DFT results

Task: estimate the PET-MAD-S 1.6 (machine-learned potential) result for TiVMoRuN2 (C2).
Answer: cell volume per atom 11.3 A^3/atom